With rSCAN, we obtain for a two-dimensional structure of lead oxide PbO (uniaxial ΔL/L0 = +3% along the in-plane direction orthogonal to a shortest lattice vector) a conduction band minimum below the vacuum level of 1.91 eV.

With GGA-PBEsol, we obtain for a two-dimensional structure of Ge1 S4 Sb2 (remark: doubtful) a conduction band minimum below the vacuum level of 4.97 eV.

Calculations on a two-dimensional structure of Bi1 Sb1 Se3 (biaxial strain ε∥ = +2.4%) with GGA-PBE yield a conduction band minimum below the vacuum level of 5.37 eV.

With HSEsol, we obtain for a two-dimensional structure of zirconium selenide ZrSe2 a conduction band minimum below the vacuum level of 5.00 eV.

With GGA-PBE, we obtain for a two-dimensional structure of cadmium cobalt bromide CdCoBr4 (biaxial strain ε∥ = -1%) a conduction band minimum below the vacuum level of 5.68 eV.

With r2SCAN meta-GGA, we obtain for a sheet of Al2SeS a conduction band minimum below the vacuum level of 3.87 eV.

Calculations on a sheet of PtSe2 (+1% uniaxial strain in its plane, at right angles to a shortest lattice vector) with HSEsol yield a conduction band minimum below the vacuum level of 4.32 eV.

With PBE+D2, we obtain for a two-dimensional structure of indium sulfide InS (+1.6% in-plane uniaxial strain perpendicular to the shortest lattice vector, other dimensions fixed) a conduction band minimum below the vacuum level of 4.75 eV.

With GGA-PBE, we obtain for a two-dimensional structure of In4 S2 Se1 Te1 (uniaxial ΔL/L0 = +2% along the in-plane direction orthogonal to a shortest lattice vector) (remark: doubtful) a conduction band minimum below the vacuum level of 4.66 eV.

Calculations on a two-dimensional structure of manganese iodide MnI2 (ε = +2% along the shortest lattice translation, zero transverse strain) with GGA-PBEsol yield a conduction band minimum below the vacuum level of 4.22 eV.

With HSE06@PBE, we obtain for a sheet of Mo3SSe3Te2 (remark: doubtful) a conduction band minimum below the vacuum level of 3.39 eV.

With r²SCAN+rVV10, we obtain for a two-dimensional structure of ordered W0.5Mo0.5Se2 a conduction band minimum below the vacuum level of 3.89 eV.

With SCAN, we obtain for a two-dimensional structure of Bi1 S3 Sb1 (biaxial strain ε∥ = +1.5%) (remark: doubtful) a conduction band minimum below the vacuum level of 5.45 eV.

Calculations on a sheet of SbVC2 (-1.2% biaxial strain in its plane) with HSE06 hybrid DFT (remark: doubtful) yield a conduction band minimum below the vacuum level of 5.47 eV.

With r2SCAN meta-GGA, we obtain for a two-dimensional structure of thallium iodide TlI a conduction band minimum below the vacuum level of 2.28 eV.

Calculations on a sheet of WSSe with HSE06@PBE yield a conduction band minimum below the vacuum level of 3.28 eV.

Calculations on a sheet of CuF2 (-1.2% biaxial strain in its plane) with GGA-PBE yield a conduction band minimum below the vacuum level of 6.86 eV.

Calculations on a two-dimensional structure of zirconium tin sulfide ZrSnS4 (at the lattice parameters of ZrSnSe4) with HSE06 hybrid DFT yield a conduction band minimum below the vacuum level of 6.05 eV.

Calculations on a two-dimensional structure of molybdenum sulfide MoS2 with GGA-PBEsol yield a conduction band minimum below the vacuum level of 4.12 eV.

With DFT-LDA, we obtain for a two-dimensional structure of molybdenum oxide MoO3 (biaxial strain ε∥ = +0.75%) a conduction band minimum below the vacuum level of 7.06 eV.

Calculations on a two-dimensional structure of ordered WSe0.5Te1.5 (uniaxial ΔL/L0 = +1.5% along the in-plane direction orthogonal to a shortest lattice vector) with HSE06@PBE (remark: doubtful) yield a conduction band minimum below the vacuum level of 3.18 eV.

Calculations on a two-dimensional structure of Ga4 S1 Se2 Te1 with r2SCAN meta-GGA (remark: doubtful) yield a conduction band minimum below the vacuum level of 3.89 eV.

With HSE06 hybrid DFT, we obtain for a two-dimensional structure of cobalt bromide CoBr2 a conduction band minimum below the vacuum level of 3.86 eV.

With GGA-PBEsol, we obtain for a two-dimensional structure of Al1 H1 O2 (uniaxial ΔL/L0 = +2.4% along the in-plane direction orthogonal to a shortest lattice vector) a conduction band minimum below the vacuum level of 1.40 eV.